crystal, symmetry, case, theory, calculated band gap [eV]
orthorhombic calcium lead tin telluride CaPbSn2Te4, #74, Imma order with 46% unlike pairs, HSE06, 0.9
RaVF6, R-3m, -, HSE06, 3.2